Relaxed structures from a DFT study of these cases:
- a regular Si-Si bond with added O near the interface of SiO2 on Si(001) (model 2)
- a regular Si-Si bond near the interface of SiO2 on Si(001) (model 2)

They can include metastable forms and reference structures, such as a clean host or a free molecule. Learned potentials proposed many of the starting structures, and made any amorphous part.

A periodic cell (H6O85Si167), relaxed in r2SCAN:
258
Lattice="12.1738 0 0 0 12.1738 0 0.0833 -0.0539 29.9199" pbc="T T T"
H 12.12 8.179 0.05
Si 9.065 6.951 0.202
Si 7.027 10.749 0.536
Si 4.107 5.249 0.66
O 7.849 7.935 0.656
Si 0.931 0.412 0.815
O 8.6 5.576 0.922
O 3.862 6.8 1.049
H 3.524 1.232 1.115
Si 10.058 3.011 1.089
Si 11.161 7.756 1.085
O 2.042 11.425 1.137
Si 4.909 1.761 1.216
Si 0.022 4.099 1.212
Si 10.907 11.646 1.256
Si 7.313 8.842 1.935
O 2.986 9.102 1.877
Si 6.145 0.054 2.209
Si 8.73 4.593 2.227
Si 1.13 2.338 2.295
Si 4.734 3.76 2.365
Si 3.538 7.651 2.406
Si 2.511 10.565 2.448
Si 9.917 1.152 2.479
Si 12.051 6.069 2.458
Si 10.991 9.655 2.46
Si 6.735 4.272 3.532
Si 5.584 7.997 3.5
Si 7.926 0.66 3.635
Si 9.029 9.187 3.616
Si 4.351 11.495 3.611
Si 2.954 3.006 3.676
Si 1.793 6.677 3.695
Si 10.269 5.46 3.816
Si 0.635 10.222 3.822
Si 11.643 1.814 3.872
Si 6.124 6.125 4.895
Si 3.674 1.162 4.972
Si 7.303 2.477 4.989
Si 2.389 4.841 5.044
Si 9.634 7.35 5.042
Si 4.934 9.71 5.011
Si 8.489 10.99 5.016
Si 0.046 12.106 5.123
Si 10.966 3.657 5.154
Si 1.219 8.428 5.162
Si 4.286 5.477 6.31
Si 1.891 0.56 6.415
Si 5.481 1.828 6.35
Si 9.107 3.033 6.423
Si 7.852 6.702 6.403
Si 11.498 7.887 6.428
Si 3.1 9.088 6.4
Si 6.699 10.353 6.401
Si 10.336 11.536 6.4
Si 0.614 4.276 6.477
Si 6.087 0.004 7.733
Si 4.876 3.656 7.72
Si 3.675 7.269 7.75
Si 9.736 1.19 7.756
Si 1.249 2.404 7.758
Si 8.495 4.872 7.765
Si 12.139 6.09 7.814
Si 7.274 8.527 7.771
Si 10.938 9.725 7.78
Si 2.477 10.912 7.769
Si 7.915 0.574 9.099
Si 11.587 1.786 9.102
Si 3.058 3.033 9.118
Si 6.683 4.248 9.128
Si 1.826 6.713 9.126
Si 5.46 7.911 9.139
Si 9.107 9.118 9.123
Si 0.622 10.322 9.12
Si 4.283 11.559 9.117
Si 10.316 5.462 9.15
Si 3.651 1.187 10.487
Si 7.285 2.376 10.453
Si 10.944 3.6 10.457
Si 2.434 4.871 10.461
Si 6.095 6.095 10.489
Si 9.726 7.316 10.489
Si 1.224 8.526 10.526
Si 4.858 9.751 10.498
Si 8.522 10.943 10.487
Si 12.2 12.146 10.488
Si 5.474 1.774 11.842
Si 9.112 2.959 11.796
Si 0.594 4.247 11.796
Si 4.264 5.475 11.827
Si 6.689 10.365 11.841
Si 10.368 11.54 11.838
Si 1.852 0.539 11.884
Si 7.916 6.735 11.857
Si 11.531 7.94 11.868
Si 3.048 9.162 11.896
Si 1.246 2.422 13.136
Si 8.484 4.812 13.075
Si 12.113 6.066 13.147
Si 9.713 1.151 13.207
Si 4.89 3.627 13.153
Si 3.701 7.313 13.187
Si 7.345 8.604 13.228
Si 10.98 9.777 13.285
Si 6.018 12.126 13.254
Si 2.413 10.911 13.382
Si 1.795 6.702 14.409
Si 11.617 1.754 14.462
Si 3.089 2.991 14.49
Si 6.711 4.264 14.496
Si 10.269 5.337 14.451
Si 7.834 0.604 14.572
Si 5.554 7.927 14.565
Si 9.088 9.424 14.642
Si 0.576 10.281 14.808
Si 4.27 11.475 14.753
Si 2.561 4.927 15.68
Si 7.399 2.496 15.847
Si 11.014 3.564 15.787
O 9.484 8.297 15.769
Si 6.347 6.123 15.865
Si 12.148 0.099 16.032
Si 3.681 1.251 15.97
Si 1.103 8.251 16.042
Si 4.85 9.547 16.13
Si 8.426 11.125 16.146
Si 9.464 6.718 16.156
O 7.875 6.377 16.567
Si 0.696 4.354 16.978
Si 4.206 5.985 17.042
Si 5.584 1.984 17.197
Si 9.359 2.626 17.183
Si 10.092 0.309 17.256
Si 11.556 7.033 17.333
Si 3.194 8.185 17.3
Si 1.829 0.786 17.361
Si 6.747 9.959 17.535
O 0.18 5.691 17.812
O 5.343 3.316 18.103
O 6.068 0.839 18.235
H 2.212 11.775 18.171
Si 1.515 2.851 18.526
O 9.144 3.401 18.641
Si 4.266 4.359 18.717
O 11.365 7.885 18.692
O 2.998 8.499 18.906
Si 6.022 11.604 19.014
O 2.922 3.506 19.061
O 10.045 10.119 19.062
Si 7.265 8.4 19.362
Si 10.514 11.636 19.384
O 6.251 7.115 19.494
O 8.825 7.885 19.482
Si 10.268 8.622 19.593
O 4.522 11.406 19.608
O 0.493 2.839 19.787
O 12.077 11.714 19.86
O 4.859 4.929 20.11
Si 8.917 3.196 20.236
O 7.049 11.681 20.271
O 7.925 1.947 20.471
Si 2.941 8.33 20.518
H 6.997 9.214 20.569
O 9.637 -0.031 20.654
Si 5.376 6.359 20.655
O 2.333 0.044 20.814
O 10.326 2.851 20.944
Si 8.127 0.439 21.02
O 8.258 4.479 20.979
O 4.074 7.266 21.013
O 1.441 7.937 20.978
O 10.962 8.722 21.044
Si 3.661 11.288 20.968
Si 11.909 2.726 21.2
O 3.262 9.748 21.204
Si 0.758 12.105 21.193
O 0.168 1.298 21.822
O 11.701 6.396 21.806
Si 12.193 7.933 21.755
O 6.322 5.99 21.927
O 4.566 11.734 22.222
O 0.138 3.867 22.251
Si 7.35 4.781 22.301
O 0.665 10.952 22.295
H 7.946 0.351 22.471
O 6.596 3.407 22.742
Si 12.014 5.29 22.93
O 0.123 8.625 23.227
O 8.253 5.223 23.578
Si 12.228 10.209 23.578
O 1.157 5.786 23.702
Si 4.601 0.018 23.765
O 4.963 1.585 23.755
O 10.718 10.76 23.79
O 10.824 5.283 24.006
Si 6.118 2.644 24.092
O 3.145 11.921 24.418
Si 9.432 4.785 24.607
O 5.713 11.405 24.62
O 9.549 3.171 24.723
O 7.331 1.847 24.829
O 8.209 10.644 24.763
O 6.323 8.885 24.945
O 0.964 10.513 24.889
O 3.241 5.217 25.004
O 5.61 6.359 24.951
Si 9.728 11.099 25.024
O 5.503 3.752 25.082
O 9.667 0.539 25.239
Si 1.656 5.403 25.176
Si 6.729 10.397 25.342
Si 8.834 1.915 25.442
Si 4.747 5.102 25.494
Si 2.394 10.988 25.496
O 0.977 3.978 25.594
Si 6.052 7.606 25.876
O 3.318 9.715 25.877
O 9.21 5.458 26.067
O 1.284 6.62 26.185
O 10.305 10.176 26.219
O 2.922 2.469 26.539
O 7.387 7.251 26.715
O 0.46 1.557 26.808
Si 1.384 2.913 26.755
O 4.862 7.912 26.927
O 2.166 11.763 26.894
O 8.766 2.237 27.022
O 6.674 10.542 26.974
O 4.73 5.164 27.112
H 3.627 2.641 27.173
Si 8.282 6.026 27.266
Si 3.734 9.001 27.28
O 12.021 8.502 27.487
Si 1.095 7.431 27.577
Si 11.131 9.874 27.564
Si 0.906 0.235 27.668
O 7.306 4.817 27.752
O 12.011 11.211 27.841
O 2.428 8.298 27.921
O 5.435 2.919 28.074
O 1.146 3.694 28.134
Si 5.772 4.512 28.146
O 5.506 0.297 28.26
O 4.419 10.058 28.314
Si 5.835 10.87 28.351
O 9.282 0.153 28.49
Si 8.875 1.722 28.533
O 9.155 6.591 28.514
O 0.923 6.279 28.723
O 10.009 9.788 28.757
Si 5.863 1.677 29.039
O 1.267 0.75 29.166
O 7.457 1.821 29.298
Si 1.311 4.788 29.29
O 9.878 2.648 29.398
O 5.493 5.126 29.606
Si 9.393 11.094 29.578
O 2.882 4.719 29.745

A periodic cell (H6O85Si167), relaxed in r2SCAN:
258
Lattice="12.1738 0 0 0 12.1738 0 0.0833 -0.0539 29.9199" pbc="T T T"
H 12.121 8.18 0.057
Si 9.064 6.947 0.201
Si 7.028 10.746 0.542
Si 4.099 5.242 0.663
O 7.848 7.933 0.654
Si 0.928 0.41 0.822
O 8.598 5.574 0.923
H 3.522 1.227 1.11
Si 10.056 3.007 1.092
O 3.847 6.792 1.052
Si 11.158 7.754 1.088
O 2.037 11.421 1.141
Si 4.907 1.756 1.216
Si 0.019 4.094 1.22
Si 10.904 11.644 1.262
Si 7.312 8.838 1.935
O 2.975 9.097 1.882
Si 6.141 0.051 2.213
Si 8.726 4.59 2.227
Si 1.125 2.333 2.302
Si 4.729 3.755 2.367
Si 3.53 7.646 2.409
Si 9.912 1.15 2.484
Si 12.046 6.066 2.461
Si 10.986 9.652 2.463
Si 2.504 10.561 2.452
Si 6.73 4.271 3.531
Si 5.579 7.997 3.498
Si 7.92 0.66 3.637
Si 9.024 9.185 3.618
Si 4.344 11.494 3.613
Si 2.95 3.003 3.68
Si 1.786 6.674 3.702
Si 10.264 5.457 3.818
Si 0.627 10.221 3.827
Si 11.637 1.811 3.878
Si 6.119 6.124 4.891
Si 3.668 1.161 4.976
Si 7.297 2.477 4.99
Si 2.381 4.836 5.05
Si 9.629 7.347 5.042
Si 4.929 9.709 5.011
Si 8.482 10.991 5.015
Si 0.039 12.104 5.13
Si 10.959 3.655 5.159
Si 1.212 8.427 5.166
Si 4.28 5.48 6.304
Si 1.885 0.561 6.42
Si 5.476 1.828 6.351
Si 9.098 3.034 6.428
Si 7.846 6.7 6.4
Si 11.49 7.885 6.431
Si 3.093 9.091 6.399
Si 6.694 10.355 6.4
Si 10.324 11.539 6.404
Si 0.605 4.268 6.485
Si 6.086 0.006 7.735
Si 4.869 3.662 7.713
Si 3.667 7.269 7.743
Si 9.726 1.193 7.765
Si 1.237 2.397 7.773
Si 8.485 4.873 7.767
Si 12.13 6.087 7.816
Si 7.268 8.526 7.764
Si 10.925 9.726 7.779
Si 2.473 10.915 7.773
Si 7.907 0.578 9.113
Si 11.57 1.778 9.124
Si 3.054 3.046 9.113
Si 6.67 4.25 9.128
Si 1.819 6.716 9.12
Si 5.454 7.912 9.128
Si 9.096 9.114 9.121
Si 0.608 10.332 9.111
Si 4.284 11.565 9.118
Si 10.307 5.458 9.155
Si 3.661 1.208 10.474
Si 7.272 2.387 10.463
Si 10.932 3.602 10.472
Si 2.422 4.88 10.463
Si 6.075 6.099 10.482
Si 9.711 7.313 10.489
Si 1.209 8.536 10.504
Si 4.866 9.749 10.489
Si 8.517 10.937 10.491
Si 12.18 12.129 10.512
Si 9.1 2.95 11.81
Si 0.584 4.265 11.805
Si 4.246 5.49 11.83
Si 7.895 6.722 11.848
Si 6.692 10.355 11.847
Si 1.854 0.586 11.852
Si 5.466 1.789 11.862
Si 11.527 7.94 11.853
Si 3.031 9.188 11.855
Si 10.352 11.483 11.878
Si 1.241 2.448 13.135
Si 8.468 4.81 13.084
Si 9.7 1.122 13.202
Si 4.869 3.649 13.174
Si 12.086 6.084 13.151
Si 3.644 7.347 13.156
Si 7.348 8.584 13.227
Si 10.972 9.704 13.343
Si 2.444 10.972 13.309
Si 6.033 12.124 13.255
Si 11.589 1.789 14.428
Si 1.75 6.775 14.42
Si 3.054 3.053 14.519
Si 6.708 4.242 14.517
Si 10.229 5.407 14.463
Si 5.495 7.952 14.499
Si 7.868 0.498 14.596
Si 9.131 9.117 14.739
Si 0.632 10.392 14.722
Si 4.266 11.513 14.735
Si 2.483 5.002 15.71
Si 7.391 2.423 15.845
Si 10.941 3.575 15.755
Si 6.264 6.166 15.798
Si 9.293 7.03 15.902
Si 12.154 0.148 15.988
Si 3.662 1.284 15.963
Si 1.252 8.483 16
Si 4.876 9.585 16.096
Si 8.496 10.963 16.158
O 7.761 6.598 16.445
O 12.059 8.22 16.897
Si 0.556 4.443 16.96
Si 4.174 6.046 17.034
Si 10.113 0.248 17.225
Si 5.559 2.001 17.198
Si 9.343 2.567 17.18
Si 1.795 0.876 17.337
Si 3.261 8.267 17.308
Si 11.067 7.055 17.465
Si 6.722 9.999 17.537
O 12.002 5.743 17.669
O 5.315 3.38 18.028
H 2.16 11.904 18.209
O 6.014 0.917 18.315
Si 1.453 2.954 18.494
O 9.136 3.326 18.646
Si 4.245 4.405 18.682
O 3.044 8.559 18.917
O 10.309 9.989 18.935
O 2.886 3.572 18.997
O 10.535 7.373 18.953
Si 5.992 11.641 19.011
Si 10.601 11.543 19.319
O 6.263 7.093 19.53
Si 6.956 8.584 19.517
O 4.504 11.408 19.618
O 0.493 2.881 19.797
Si 10.052 8.649 19.795
O 12.133 11.737 19.85
O 4.837 4.917 20.096
O 8.476 8.504 20.113
Si 8.919 3.138 20.245
O 7.048 11.634 20.246
O 7.98 1.855 20.504
Si 2.954 8.346 20.524
H 6.153 9.321 20.515
O 9.65 11.969 20.569
Si 5.36 6.332 20.667
O 2.358 0.061 20.858
O 1.438 7.947 20.934
Si 8.178 0.329 20.996
O 10.332 2.834 20.96
O 8.228 4.42 20.963
O 4.06 7.253 21.018
Si 3.673 11.288 20.995
O 10.996 8.777 21.091
Si 11.916 2.741 21.21
O 3.261 9.751 21.243
Si 0.778 12.122 21.204
O 0.185 1.316 21.826
O 11.713 6.42 21.823
Si 12.217 7.951 21.765
O 6.296 5.939 21.939
O 4.599 11.725 22.238
O 0.132 3.885 22.261
Si 7.337 4.738 22.294
O 0.661 10.972 22.307
H 8.038 0.204 22.448
O 6.589 3.365 22.743
Si 12.012 5.307 22.943
O 0.19 8.632 23.238
O 8.251 5.188 23.561
Si 0.067 10.214 23.587
O 1.157 5.792 23.72
Si 4.61 0.005 23.784
O 4.955 1.574 23.79
O 10.719 10.732 23.795
O 10.815 5.294 24.01
Si 6.122 2.625 24.107
O 3.149 11.901 24.422
Si 9.427 4.772 24.602
O 5.719 11.4 24.647
O 9.561 3.159 24.722
O 7.342 1.83 24.833
O 8.214 10.632 24.777
O 0.959 10.529 24.908
O 3.245 5.192 25.002
O 5.605 6.356 24.955
O 6.322 8.878 24.956
Si 9.735 11.084 25.031
O 5.524 3.749 25.09
O 9.68 0.526 25.237
Si 1.663 5.394 25.186
Si 8.847 1.902 25.442
Si 6.736 10.386 25.359
Si 4.752 5.092 25.497
Si 2.396 10.985 25.511
O 0.976 3.97 25.6
Si 6.047 7.599 25.885
O 3.309 9.704 25.892
O 9.193 5.446 26.06
O 1.304 6.608 26.204
O 10.312 10.169 26.23
O 2.918 2.462 26.558
O 7.381 7.241 26.724
O 0.458 1.548 26.812
Si 1.378 2.907 26.763
O 4.859 7.905 26.937
O 2.176 11.765 26.907
O 8.78 2.229 27.021
O 6.683 10.527 26.991
O 4.731 5.157 27.114
H 3.624 2.65 27.187
Si 8.278 6.016 27.269
Si 3.733 8.994 27.294
O 12.026 8.493 27.493
Si 1.101 7.423 27.591
Si 11.138 9.867 27.574
Si 0.91 0.23 27.677
O 7.306 4.807 27.763
O 2.431 8.291 27.942
O 12.021 11.2 27.852
O 5.431 2.913 28.079
O 1.129 3.69 28.139
Si 5.77 4.506 28.152
O 5.509 0.29 28.262
O 4.421 10.052 28.324
Si 5.837 10.863 28.362
O 9.284 0.146 28.492
Si 8.879 1.715 28.534
O 9.157 6.582 28.513
O 0.919 6.274 28.737
O 10.014 9.781 28.765
Si 5.865 1.67 29.04
O 1.264 0.751 29.173
O 7.459 1.817 29.295
Si 1.306 4.779 29.297
O 9.88 2.641 29.401
O 5.487 5.124 29.61
Si 9.395 11.089 29.582
O 2.879 4.706 29.744
